First-principles data

Within r2SCAN molecular dynamics, one impact of a neutral 50 eV Ar atom on α-quartz SiO$_{2}$(0001) with 9.7 geminal silanols per nm² after 9.7 OH per nm² were exchanged for F (incident along the surface normal, aim point 0.1 Å from the topmost Si, trajectory 0.91 Å from F (1.3 Å above the top) and 0.10 Å from a top Si, T = 0 K, depth measured down from the topmost host atom (negative above)) (remark: one trajectory, not a mean) is found to have a depth of the projectile (at 0.8 fs) of -4.43 Å, a depth of the projectile (at 5 fs) of -3.78 Å, a depth of the projectile (at 9.2 fs) of -3.13 Å, a depth of the projectile (at 13.4 fs) of -2.51 Å, a depth of the projectile (at 19 fs) of -1.83 Å and a depth of the projectile (at 24.9 fs) of -1.31 Å.